DFT-PBEsol gives P diffusion in bulk Cu (remark: the same calculation in r2SCAN missed its lab check) an energy of substitutional P above the most favourable P configuration there of 0.00 eV, an energy difference between the substitutional P–vacancy pair on Cu sites and the most stable state of P there of 1.01 eV and a relative energy of the P interstitial or interstitialcy, referenced to the most stable P state there of 2.41 eV.
DFT-PBEsol gives P diffusion in bulk hcp Ru (remark: the same calculation in r2SCAN missed its lab check) an energy of substitutional P above the most favourable P configuration there of 0.00 eV, an energy difference between the substitutional P–vacancy pair on Ru sites and the most stable state of P there of 2.54 eV and a relative energy of the P interstitial or interstitialcy, referenced to the most stable P state there of 3.37 eV.
DFT (r2SCAN) gives phosphorus diffusion along the CSL heterointerface of Cu(111) and Ta-terminated TaN(0001) in the WC structure (4:3 coincidence cell, rotation angle 30°, TaN strained by -0.6% and -0.6%) (remark: this method missed its lab check; an idealized interface) an energy of substitutional P above the most favourable P configuration there of 0.00 eV, an energy difference between the substitutional P–vacancy pair on Cu sites and the most stable state of P there of 0.01 eV and a relative energy of the P interstitial or interstitialcy, referenced to the most stable P state there of 0.37 eV.
DFT (r2SCAN) predicts that P diffusion along the coincident-site Cu(111)/Si₃N₄(0001) heterointerface (β-Si₃N₄) (9:1 coincidence cell, rotation angle 0°, Si₃N₄ strained by -0.3% and -0.3%) (remark: this method missed its lab check; an idealized interface) has an energy of substitutional P above the most favourable P configuration there of 0.00 eV, an energy difference between the substitutional P–vacancy pair on Cu sites and the most stable state of P there of 0.60 eV and a relative energy of the P interstitial or interstitialcy, referenced to the most stable P state there of 0.46 eV.